NbSSe (#164); revTPSS; N(E) within ~0.4 eV of E_F 0.712 states/eV per atom
8H-carborundum, under uniaxial strain of -0.75% in the [11-20] direction; r2SCAN; CBM effective mass 0.38 m_e [experiment: unstrained SiC (alpha, wurtzite, P63mc): electron mass = 0.6 m_e (300 K)]